Mg8Ag6AlGa in I4/mmm; DFT (r2SCAN); volume 18.2 Å³/atom
1T-titanium(IV) sulfide, Pt(Ti), substitution level 1/9; hybrid DFT (HSE06); computed widest gap near the Fermi level 0.820 eV; computed gap between filled and empty levels 0.820 eV [observed: undoped TiS2 (CdI2 type, P-3m1): band gap 0.3 eV (single crystal)]
ordered MgTe0.5S0.5 in Cm, monoclinic; DFT (r2SCAN); formation energy -1.30 eV/atom
Zn4Au3PdBa2 in P-4m2, tetragonal, Hg(Au) (4-fold site), substitution level 1/12; PET-OMat-S (machine-learned potential); substitution energy 0.67 eV